First-principles data

BaSrGe3 [C2/c], Bi substituting for Ge (site 2 of 3), 1 in 18 by rev-vdW-DF2 → average DOS within approximately ±0.4 eV of the Fermi level 0.424 states/eV per atom